With transition-state theory on rev-vdW-DF2//r2SCAN+rVV10, we obtain for the reaction [C3H8N]* + Hf(NMe2)4 → NMe2* + [C3H8N]Hf(NMe2)3* (Hf(NMe2)4 = tetrakis(dimethylamido)hafnium) at a full inhibitor layer of trimethylamine (bound by NMe3 → C3H8N* + ½ H2; 3.2 per nm²) on Ru (0001), bare (1.57 nm² supercell, gas pressure 10 Pa) (remark: not checked against measurements; from a constrained structure, not a true saddle; the true top may be higher; with estimated vibrations) a common logarithm of the forward reaction rate coefficient (per second, from the adsorbed state) at 250 °C of -4.5.

Calculations on the reaction N-H* + HfCl4 → N-HfCl3* + HCl on β-Si3N4(0001) functionalized with Si-H (6.0 nm⁻²) and NH (6.0 nm⁻²) (1.50 nm² supercell, gas pressure 10 Pa) with transition-state theory on optB88-vdW//r2SCAN+rVV10 (remark: r2SCAN+rVV10 missed its lab check on sticking probabilities; a lower path may exist; with estimated vibrations) yield a common logarithm of the forward reaction rate coefficient (per second, from the adsorbed state) at 250 °C of -9.8.

With transition-state theory on optB88-vdW//r2SCAN+rVV10, we obtain for the reaction C6H11* + H2O → C6H12O + H* at a full inhibitor layer of 3-hexyne (bound by hexyne + H* → C6H11*; 2.8 per nm²) on Cu2O(100) with 5.6 bridging OH per nm² (a model of copper's native oxide) (1.43 nm² cell, gas at 10 Pa) (remark: r2SCAN+rVV10 missed its lab check on layers' densities and losses; a higher saddle may lie on the way; with estimated vibrations) a common logarithm of the forward reaction rate coefficient (per second, from the adsorbed state) at 250 °C of -7.5.

With transition-state theory on rev-vdW-DF2//r2SCAN+rVV10, we obtain for the reaction Ru(C6H6)(chd) → Ru(C6H6)* + chd (Ru(C6H6)(chd) = (benzene)(1,3-cyclohexadiene)ruthenium) on amorphous HfO2 with 6.7 OH/nm² (1.19 nm² supercell, gas pressure 10 Pa) (remark: this method missed its lab check on sticking probabilities; a higher saddle may lie on the way; a lower path may exist; a structure isn't fully relaxed; crowded by its periodic images; one patch of a glass that a learned potential made; the saddle covers only part of the step; the saddle may be that of another motion; with estimated vibrations) a common logarithm of the forward reaction rate coefficient (per second, from the adsorbed state) at 250 °C of -16.3.

With transition-state theory on optB88-vdW//r2SCAN+rVV10, we obtain for the reaction [C2H3O2]* + Ru(tmm)(CO)3 → [C2H3O2]Ru(tmm)(CO)2* + CO (Ru(tmm)(CO)3 = tricarbonyl(trimethylenemethane)ruthenium) at a full inhibitor layer of acetic acid (bound by AcOH + OH* → C2H3O2* + H2O; 3.8 per nm²), less one molecule per cell, on disordered RuO2 layer on Ru(0001), with 3.8 OH per nm² (a model of ruthenium's native oxide) (1.57 nm² cell, gas at 10 Pa) (remark: not checked against measurements; an unconfirmed saddle; its electronic state is in doubt; one patch of a glass that a learned potential made; the reference layer relaxed to a lower form; with estimated vibrations) a common logarithm of the forward reaction rate coefficient (per second, from the adsorbed state) at 250 °C of -8.0.

With transition-state theory on optB88-vdW//r2SCAN+rVV10, we obtain for the reaction Ru(dmbd)(CO)3 → Ru(dmbd)(CO)2* + CO (Ru(dmbd)(CO)3 = tricarbonyl(2,3-dimethylbutadiene)ruthenium) at a full inhibitor layer of trimethoxy(propyl)silane (bound by Si(nPr)(OMe)3 + H* → SiC5H13O2* + CH4O; 2.8 per nm²), less one molecule per cell, on amorphous SiO2 with 4.1 OH/nm² (1.45 nm² supercell, gas pressure 10 Pa) (remark: not checked against measurements; from a constrained structure, not a true saddle; one patch of a glass that a learned potential made; the products lie above the transition state; the slab has a lower form; with estimated vibrations) a common logarithm of the forward reaction rate coefficient (per second, from the adsorbed state) at 250 °C of -9.8.

With transition-state theory on rev-vdW-DF2//r2SCAN+rVV10, we obtain for the reaction MoO2Cl2 → MoO2Cl* + Cl* at a full inhibitor layer of acetic acid (bound by AcOH → C2H3O* + O* + ½ H2; 3.9 per nm²), less one molecule per cell, on bare Mo(110) (1.54 nm² cell, gas at 10 Pa) (remark: not checked against measurements; with estimated vibrations) a common logarithm of the forward reaction rate coefficient (per second, from the adsorbed state) at 400 °C of 9.6.

Calculations on the reaction Si(nPr)(OMe)3 → Si(nPr)(OMe)2* + OMe* (Si(nPr)(OMe)3 = trimethoxy(propyl)silane) on amorphous TiO2 with 4.1 OH/nm² (1.46 nm² supercell, gas pressure 10 Pa) with transition-state theory on ωB97M-V//r2SCAN+rVV10 (remark: r2SCAN+rVV10 missed its lab check on sticking probabilities; one patch of a glass that a learned potential made) yield a common logarithm of the forward reaction rate coefficient (per second, from the adsorbed state) at 250 °C of 8.2.

Calculations on the reaction PhNMe2 → C8H10N* + H* (by C-H scission, with the H going to the surface's N; PhNMe2 = N,N-dimethylaniline) on clean (100) surface of TiN (1.16 nm² supercell, gas pressure 10 Pa) with transition-state theory on optB88-vdW//r2SCAN+rVV10 (remark: r2SCAN+rVV10 missed its lab check on sticking probabilities; with estimated vibrations) yield a common logarithm of the forward reaction rate coefficient (per second, from the adsorbed state) at 250 °C of -0.5.

With transition-state theory on rev-vdW-DF2//r2SCAN+rVV10, we obtain for the reaction Hf(NMe2)4 → Hf(NMe2)3* + NMe2* (Hf(NMe2)4 = tetrakis(dimethylamido)hafnium) at a full inhibitor layer of aniline (bound by aniline → C6H6N* + ½ H2; 4.3 per nm²) on clean (110) surface of NiAl (0.92 nm² supercell, gas pressure 10 Pa) (remark: not checked against measurements; from a constrained structure, not a true saddle; its electronic state is in doubt; the inhibitors move aside, over an unknown barrier; with estimated vibrations) a common logarithm of the forward reaction rate coefficient (per second, from the adsorbed state) at 250 °C of -39.1.

With transition-state theory on optB88-vdW//r2SCAN+rVV10, we obtain for the reaction PhPO3H2 → C6H6O3P* + H* (by C-H scission; PhPO3H2 = phenylphosphonic acid) on bare Cu(111) (0.88 nm² cell, gas at 10 Pa) (remark: r2SCAN+rVV10 missed its lab check on sticking probabilities; with estimated vibrations) a common logarithm of the forward reaction rate coefficient (per second, from the adsorbed state) at 250 °C of -4.5.

With transition-state theory on ωB97M-V//r2SCAN+rVV10, we obtain for the reaction N-H* + Hf(NEtMe)4 → N-Hf(NEtMe)3* + HNEtMe (Hf(NEtMe)4 = tetrakis(ethylmethylamido)hafnium) on amorphous Si2N2O functionalized with NH2 at 1.7/nm², OH at 3.4/nm² and NH at 3.4/nm² (1.18 nm² supercell, gas pressure 10 Pa) (remark: r2SCAN+rVV10 missed its lab check on sticking probabilities; crowded by its periodic images; its edge-sharing tetrahedra may be unusually reactive; one patch of a glass that a learned potential made; the slab has a lower form; with estimated vibrations) a common logarithm of the forward reaction rate coefficient (per second, from the adsorbed state) at 250 °C of 4.5.